Calculated properties

When Sn2SbAsTe2 (space group P3m1) is calculated with r2SCAN+rVV10, the density ρ is 6.42 g/cc, the cohesive energy (E_coh) is 3.13 eV atom⁻¹ and the DOS at the Fermi level is 0.051 per eV per atom.
When CdIn2Cl6 (space group R3) is calculated with r2SCAN+rVV10, the total magnetic moment per atom is 0.00 μB/atom.